Computed values

an isolated neutral Sc–La atom pair (lowest electronic state found, positive if the La end is positive) was studied in scalar-relativistic r²SCAN, where its dipole at 1.3 Å internuclear separation equals 0.22 D, its dipole at 1.4 Å internuclear separation equals 0.98 D, its dipole at 1.5 Å internuclear separation equals 1.04 D, its dipole at 1.6 Å internuclear separation equals 0.91 D, its dipole at 1.8 Å internuclear separation equals 0.93 D and its dipole at 2 Å internuclear separation equals 0.50 D.
Within DD-PBE0 on HSE06 geometries, B on C's site next to interstitial O in 4H-SiC (P63mc) (4H polytype, charge 0, spin 1/2, on the hexagonal site of C, about Cs symmetry, nucleus: Si with 4 C at 1.88 to 1.89 Å, 4.66 Å from the atom with the most spin) (remark: this charge is never the stable one; the isotropic part lacks core polarization) is found to have an isotropic hyperfine interaction with the ²⁹Si nucleus of -34.5 MHz and an anisotropic part b of the silicon-29 hyperfine interaction (where A∥ = a + 2b) of -4.87 MHz.
An O atom (bonded to 1 In, 1 Ga and 1 Zn at 1.82 to 2.17 Å) in amorphous oxide with a metal composition of In:Ga:Zn = 2:1:3 (defect-free, quenched sample 2) was studied in LAK on r²SCAN geometries (remark: such values missed their lab check; a learned potential made the glass; the sign means little, as η is near 1), where its ¹⁷O QCC (C_Q) equals 3.46 MHz.
Within r²SCAN+rVV10, a loss peak (mostly the antisymmetric N-H stretch of weakly hydrogen-bonded NH2 bonded to Si; the higher in wavenumber of 2 such) in the infrared difference spectrum (after less before, reacting groups only, field normal to the surface, 20 cm-1 line width) of the step N-H* + HfCl4 → N-HfCl3* + HCl on α-cristobalite SiO$_{2}$(101) with a surface NH$_{2}$ density of 4.9 nm⁻² (1.6 nm² cell) (remark: such values missed their lab check in r2SCAN+rVV10; one of several forms of this termination; the product may have lower forms) is found to have a harmonic wavenumber of 3610 cm^-1.
the reactant complex (RC) for the insertion reaction HfI$_{4}$ + SiCl$_{2}$ → Hf(SiCl$_{2}$I)I$_{3}$ in the gas phase (singlet) was studied in ωB97X-D3(BJ), where its S − S(separated reactants) at 298 K and 1 bar equals -152.7 J/(mol K), its bond length d_Hf–Cl of the additional bond between the two reacting species equals 2.58 Å, its Hf-Cl MBO (additional reactant–reactant bond) equals 0.53 and its net Hirshfeld charge on the first reactant moiety equals 0.04 e.
An O atom (bonded to 4 In; 3.42 Å from the defect) at an O vacancy holding one H (charge -1; as H on metal; the missing O was bonded to 2 In and 1 Ga; nearest metals In at 1.7 Å, In at 1.8 Å, In at 2.1 Å, In at 3.0 Å and In at 3.6 Å) in amorphous oxide with a metal composition of In:Ga:Zn = 4:1:1 was studied in HSE06 on r²SCAN geometries (remark: such values missed their lab check; a learned potential made the glass; it may ionize in a larger cell; metals trap two of the electrons, and in HSE06 such forms are almost never as stable as charge +1; the sign means little, as η is near 1), where its ¹⁷O QCC (C_Q) equals 3.11 MHz.
O-vacancy defect near the interface of an amorphous HfO$_{2}$ film on amorphous SiO$_{2}$ (1.2 Å into the amorphous HfO2 from interface 1) was studied in TASK (remark: one site in one model; a metastable level in HSE06; the same calculation in HSE06 missed its lab check), where its (+1/0) charge transition level above the a-HfO$_{2}$ VBM equals 3.35 eV.
gaseous C2F5 (name: pentafluoroethyl radical) was studied in CCSD(T)//ωB97X-D3(BJ), where its adiabatic ionization energy equals 9.26 eV and its adiabatic electron affinity equals 1.91 eV.